First-principles data

Crystal, Case, Method, Remark, Result
amorphous Ga-Zn-O with Ga:Zn = 5:1, "O atom (bonded to 2 Ga; 3.99 Å from the defect) at an O vacancy (charge 0; the missing O was bonded to 3 Ga; nearest metals Ga at 1.5 Å, Ga at 1.5 Å, Ga at 2.0 Å, Ga at 3.2 Å and Zn at 3.3 Å)", HSE06 on r²SCAN geometries, such values missed their lab check; a learned potential made the glass, ¹⁷O quadrupole coupling constant (C_Q) -5.79 MHz
amorphous In-Ga-O with In:Ga = 1:2, "O atom (bonded to 1 In and 2 Ga; 3.71 Å from the defect) at interstitial H (charge +1; as a hydroxyl; nearest metals Ga at 2.4 Å, In at 2.8 Å, Ga at 2.8 Å, In at 3.0 Å and Ga at 3.1 Å)", r2SCAN, such values missed their lab check; a learned potential made the glass, ¹⁷O quadrupole coupling constant (C_Q) 5.62 MHz; EFG asymmetry parameter η 0.66
amorphous Ga-Zn oxide (Ga:Zn = 1:1), "O atom (bonded to 2 Ga and 1 Zn; 3.15 Å from the defect) at interstitial H (charge -1; as a hydroxyl; nearest metals Ga at 2.5 Å, Zn at 2.6 Å, Zn at 2.8 Å, Zn at 2.8 Å and Ga at 3.1 Å)", HSE06 on r²SCAN geometries, such values missed their lab check; a learned potential made the glass; metals trap two of the electrons; includes a lasting rearrangement of the glass, ¹⁷O quadrupole coupling constant (C_Q) 5.86 MHz
amorphous InGaZnO4 of low density (5.24 g/cm³), "O atom (of a hydroxyl; neighbours Zn at 2.03 Å (which has 4 O), Zn at 2.12 Å (5 O), In at 2.37 Å (5 O); H at 0.968 Å; 0.97 Å from the defect) at interstitial H (charge -1; as a hydroxyl; nearest metals Zn at 2.5 Å, Zn at 2.6 Å, In at 2.8 Å, Ga at 2.9 Å and Zn at 3.1 Å)", r2SCAN, "such values missed their lab check; a learned potential made the glass; the structure isn't a minimum in HSE06; metals trap two of the electrons, and in HSE06 such forms are almost never as stable as charge +1", ¹⁷O quadrupole coupling constant (C_Q) -6.33 MHz; EFG asymmetry parameter η 0.68
a-InGaZnO (In:Ga:Zn = 3:2:1), "O atom (bonded to 2 In and 1 Ga; 3.64 Å from the defect) at interstitial H (charge -1; as H on metal; nearest metals Zn at 1.6 Å, In at 1.9 Å, In at 2.8 Å, Ga at 3.1 Å and In at 3.4 Å)", r2SCAN, such values missed their lab check; a learned potential made the glass; usually not the lowest form at this charge; includes a lasting rearrangement of the glass, ¹⁷O quadrupole coupling constant (C_Q) 4.98 MHz; EFG asymmetry parameter η 0.40
amorphous In-Zn-O with In:Zn = 2:1, "O atom (bonded to 2 In and 2 Zn; 3.35 Å from the defect) at interstitial H (charge -1; as H on metal; nearest metals In at 1.8 Å, In at 2.0 Å, Zn at 2.9 Å, Zn at 3.1 Å and In at 3.4 Å)", LAK on r²SCAN geometries, such values missed their lab check; a learned potential made the glass; usually not the lowest form at this charge, ¹⁷O quadrupole coupling constant (C_Q) 1.68 MHz
a-InGaZnO (In:Ga:Zn = 1:4:1), "O atom (bonded to 2 In and 1 Ga; 3.60 Å from the defect) at interstitial H (charge -1; as a hydroxyl; nearest metals Ga at 2.4 Å, Ga at 2.5 Å, In at 2.5 Å, Ga at 3.3 Å and Ga at 3.5 Å)", LAK on r²SCAN geometries, "such values missed their lab check; a learned potential made the glass; the structure isn't a minimum in HSE06; metals trap two of the electrons, and in HSE06 such forms are almost never as stable as charge +1; includes a lasting rearrangement of the glass", ¹⁷O quadrupole coupling constant (C_Q) 4.96 MHz
In2O3 (amorphous), "O atom (bonded to 3 In at 2.07 to 2.18 Å), undefected host, quenched structure no. 5", HSE06 on r²SCAN geometries, such values missed their lab check; a learned potential made the glass, ¹⁷O quadrupole coupling constant (C_Q) 5.37 MHz
amorphous In-Ga-Zn oxide (In:Ga:Zn = 5:1:6), "O atom (bonded to 2 In and 2 Zn at 1.97 to 2.31 Å), defect-free, quenched sample 5", r2SCAN, such values missed their lab check; a learned potential made the glass, ¹⁷O quadrupole coupling constant (C_Q) -2.50 MHz; EFG asymmetry parameter η 0.45
amorphous In-Ga oxide (In:Ga = 1:1), "O atom (bonded to 3 In and 1 Ga; to 3 In without the defect; 2.24 Å from the defect) at an O vacancy with one H 2.1 Å away (charge -1; as H on metal; the missing O was bonded to 2 In and 1 Ga; the metals nearest to the vacant site are Ga at 1.6 Å, In at 2.0 Å, In at 2.2 Å, In at 3.7 Å and Ga at 3.7 Å)", LAK on r²SCAN geometries, "such values missed their lab check; a learned potential made the glass; it may ionize in a larger cell; metals trap two of the electrons, and in HSE06 such forms are almost never as stable as charge +1", ¹⁷O quadrupole coupling constant (C_Q) 2.43 MHz
a-InGaZnO (In:Ga:Zn = 1:1:2), "O atom (bonded to 1 In and 2 Ga; 3.69 Å from the defect) at an O vacancy with one H 4.8 Å away (charge -1; as H on metal; the missing O was bonded to 1 In and 2 Zn; the metals nearest to the vacant site are In at 1.4 Å, Zn at 2.0 Å, Zn at 2.5 Å, Zn at 3.1 Å and Zn at 3.3 Å)", r2SCAN, "such values missed their lab check; a learned potential made the glass; metals trap two of the electrons, and in HSE06 such forms are almost never as stable as charge +1", ¹⁷O quadrupole coupling constant (C_Q) 4.90 MHz; EFG asymmetry parameter η 0.32
amorphous In-Zn-O with In:Zn = 1:3, "O atom (bonded to 2 In and 1 Zn; to 2 In and 2 Zn without the defect; 1.64 Å from the defect) at interstitial H (charge +1; as a hydroxyl; nearest metals Zn at 2.2 Å, Zn at 2.5 Å, In at 2.7 Å, In at 2.8 Å and Zn at 2.8 Å)", LAK on r²SCAN geometries, such values missed their lab check; a learned potential made the glass, ¹⁷O quadrupole coupling constant (C_Q) 2.75 MHz